Computed values

| formula | case | method | remark | result |
|---|---|---|---|---|
| gas-phase reaction CH3C(CH2)OH → CH2CCH2 + H2O | - | ωB97M-V//PBE0-D3(BJ) | this method missed its lab check on main-group barriers | activation enthalpy of an individual reaction step at 298 K 327.6 kJ mol⁻¹ |
| gas-phase reaction Al(C2H5)F2 → AlHF2 + C2H4 | - | CCSD(T)//PBE0-D3(BJ) | the same calculation in ωB97M-V missed its lab check on main-group barriers | activation enthalpy of an individual reaction step at 298 K 168.7 kJ mol⁻¹ |
| gas-phase reaction TaF5 + H2 → TaHF4 + HF | - | r2SCAN-D4//PBE0-D3(BJ) | not checked against measurements; the saddle lies below the separated products | single-step enthalpy barrier at 298 K from separated reactants 142.5 kJ mol⁻¹ |
| the gas-phase reaction BH2(NHMe) → BH + MeNH2 | - | r2SCAN-D4//PBE0-D3(BJ) | not checked against measurements; the saddle lies below the separated products; the program warned about an electronic state | single-step barrier height in enthalpy at 298 K 437.8 kJ mol⁻¹ |
| the gas-phase ligand exchange SiH3N(CH3)2 + AlCl3 → SiH2ClN(CH3)2 + AlHCl2 | - | CCSD(T)//ωB97X-D3(BJ) | not checked against measurements; the saddle lies below the separated products | enthalpic barrier at 298 K from infinitely separated reactants along the singlet reaction path 25.9 kJ mol⁻¹ |
| gas-phase reaction Ru(chd)(CO)2 + Si(NH2)(OSiH3)3 → RuH(NHSi(OSiH3)3)(chd)(CO)2 | second reactant: a molecular model of an amino group on oxide; surface modeled: silicon oxynitride; chd: 1,3-cyclohexadiene | ωB97M-V//ωB97X-D3(BJ) | not checked against measurements | enthalpic barrier at 298 K from infinitely separated reactants along the singlet reaction path 53.7 kJ mol⁻¹ |
| gas-phase reaction ReO3(OiPr) → ReO3(OH) + propene | - | ωB97M(2)//PBE0-D3(BJ) | not checked against measurements | single-step barrier height in enthalpy at 298 K 185.1 kJ mol⁻¹ |
| gas-phase reaction Y(NEtMe)3 + H2O → Y(NEtMe)2(OH) + HNEtMe | - | PBE0-D3(BJ)//ωB97M-V | not checked against measurements; the saddle lies below the separated products; the reactants first form a complex; the barrier from the reactants' complex may be much higher | single-step enthalpy barrier at 298 K from separated reactants -90.2 kJ mol⁻¹ |
| gas-phase reaction Ta(nBu)Cl4 → TaHCl4 + C4H8 | C4H8: 1-butene | PBE0-D3(BJ) | not checked against measurements; the saddle lies below the separated products | single-step barrier height in enthalpy at 298 K 92.0 kJ mol⁻¹; single-step entropy of the transition state relative to the reactants at 298 K and 1 bar -12 J/(mol K) |
| protonolysis reaction TiCl4 + CH3CH(CH3)OH → Ti(CH3CH(CH3)O)Cl3 + HCl in the gas phase | - | ωB97M-V//ωB97X-D3(BJ) | this method missed its lab check on activation energies | enthalpic barrier at 298 K from infinitely separated reactants along the singlet reaction path 10.5 kJ mol⁻¹ |
| gas-phase reaction AsMe3 + H2O → AsMe2(OH) + CH4 | - | ωB97M(2)//PBE0-D3(BJ) | not checked against measurements; the barrier from the reactants' complex may be much higher | single-step enthalpy barrier at 298 K from separated reactants 257.6 kJ mol⁻¹ |
| the gas-phase abstraction TaCl5 + CH3 → TaCl4 + CH3Cl | - | CCSD(T)//ωB97X-D3(BJ) | the same calculation in ωB97M-V missed its lab check on activation energies; strong spin-orbit coupling is left out; its basis overbinds saddles with such heavy atoms, so the barrier is probably too low | ΔH‡ (298 K, doublet path, vs. separated reactants) 46.0 kJ mol⁻¹ |
| gas-phase abstraction Ru(cymene)(tmm) + OH → Ru(cyclo[C(CH(CH3)2)CHCHC(CH2)CHCH])(tmm) + H2O | cymene: p-cymene, tmm: trimethylenemethane | PW6B95-D3(BJ)//ωB97X-D3(BJ) | the same calculation in ωB97M-V missed its lab check on activation energies | ΔH‡ (298 K, doublet path, vs. separated reactants) -48.7 kJ mol⁻¹ |
| gas-phase reaction TiCl3(NMe2) → TiHCl3 + MeN=CH2 | - | PBE0-D3(BJ) | not checked against measurements; the saddle lies below the separated products | single-step barrier height in enthalpy at 298 K 219.1 kJ mol⁻¹; single-step entropy of the transition state relative to the reactants at 298 K and 1 bar -6 J/(mol K) |
| gas-phase reaction Ca(Me-amd)2 + H2O → Ca(OH)(Me-amd) + HMe-amd | Me-amd: N,N'-dimethylacetamidinato | PBE0-D3(BJ) | not checked against measurements; the saddle lies below the separated products; the reactants first form a complex; the barrier from the reactants' complex may be much higher | single-step enthalpy barrier at 298 K from separated reactants -69.4 kJ mol⁻¹; activation entropy ΔS‡ at 298 K and 1 bar, elementary step, referenced to the isolated reactants -147 J/(mol K) |
| gas-phase reaction InCl2(OMe) → InHCl2 + HCHO | - | PBE0-D3(BJ) | not checked against measurements | single-step barrier height in enthalpy at 298 K 134.0 kJ mol⁻¹; single-step entropy of the transition state relative to the reactants at 298 K and 1 bar -17 J/(mol K) |